DFT results

formula	case	functional	remark	smallest eigenvalue of the on-site force-constant matrix of Cl [eV/Å²]	on-site force constant of Cl along the intermediate principal axis [eV/Å²]	on-site force constant of Cl along the stiffest direction [eV/Å²]
4H-carborundum	Cl_C, 4H polytype, C(h) site, neutral charge state, 1 unpaired electron	HSE06	from a small supercell, whose images affect the defect strongly	7.5	11.4	12.6